DFT results

1. rock-salt SrS(110) surface, 4.2 Å thick film: GGA-PBEsol valence band maximum below the vacuum level 4.62 eV
2. ZrMoSeTe₃ in P3m1, neutral zirconium-on-molybdenum antisite defect, 24-atom supercell: optB86b-vdW electronic density of states near the Fermi level (within about 0.4 eV) 0.644 states/eV per atom
3. β′-Mg₉Si₅, nickel replacing silicon (site 2 of 3), sublattice concentration 1/10: HSE electronic density of states near the Fermi level (within about 0.4 eV) 0.179 states/eV per atom
4. Ti₃Co₂Cu in P3̄m1: GGA-PBEsol (remark: without LO-TO splitting) highest Γ-point phonon frequency 287 cm-1
5. ordered TiW₀.₅Mo₀.₅C₂(112̄0) surface in R3m, 7.6 Å thick film: GGA-PBEsol (remark: doubtful: the cell isn't fully relaxed) electronic density of states near the Fermi level (within about 0.2 eV) 0.470 states/eV per atom
6. V₄Ni₂P₃(010) surface in Amm2, 20.9 Å thick film: HISS (remark: doubtful: it includes the strain energy of another functional's geometry) surface energy per unit area 2.13 J/m2
7. Zr5Ta3Rh in Imm2: PET-OMat-S (machine-learned potential) Voigt–Reuss–Hill shear modulus 22.00 GPa, Hill Young's modulus EH 62.05 GPa, maximum zone-centre phonon frequency ω_max of the modelled cell 190.0 cm-1, ΔH_mix relative to Zr₈Rh (I4/mmm) and Ta₈Rh (I4/mmm) 96.05 meV per atom, ν_VRH 0.410, speed of sound (longitudinal, polycrystalline) 3.777 km/s
8. MgSc₃Pt₂ in Pmc2₁, neutral magnesium-on-platinum antisite defect (next to 4 Mg and 5 Sc), 24-atom supercell: GGA-PBEsol electronic density of states near the Fermi level (within about 0.4 eV) 0.806 states/eV per atom
9. Cd₂CuP₂O₈ in P1̄: rVV10+U+SOC magnetic moment per atom 0.08 μ_B/atom
10. NbZn₂Ga in P4/mmm: r2SCAN+SOC electronic density of states near the Fermi level (within about 0.4 eV) 0.211 states/eV per atom
11. Ga₁₂Al₄AsN₁₃P₂ in P3m1, two widely spaced dopants: PET-MAD-S 1.6 (machine-learned potential) pair binding energy (negative = bound) -1.576 eV
12. Pd₄AuIn₃ in P4/mmm, neutral gold-on-indium antisite defect (site 2 of 3), pure-element reservoirs, 32-atom supercell: r²SCAN (remark: doubtful) formation energy E_f 0.69 eV
13. Sb4STe5 in Cm, sheet, 1 layer: GGA-PBEsol (remark: doubtful: it includes the strain energy of another functional's geometry) formation energy per atom -0.10 eV per atom
14. FeAl₂Cd₄ in C2/m: LAK (remark: doubtful: it includes the strain energy of another functional's geometry) ΔH_mix relative to FeAl₆ (Cmcm) and FeCd₆ (Cmcm) 133.0 meV per atom
15. ordered GeS₀.₂Se₀.₆Te₀.₂ in R3m: PET-OMat-S (machine-learned potential) frequency of the lowest Γ-point optical mode (negative values denote imaginary frequencies) 33.33 cm-1
16. LaCuIn3 in Fmm2: PET-OMAD-S (machine-learned potential) average volume per atom 23.3 Å³ per atom